## hexagonal calcium palladium oxide (CaPdO₃) [P6₃22]
r²SCAN results
remark: without LO-TO splitting
highest-frequency Γ mode without LO–TO splitting: 617 cm⁻¹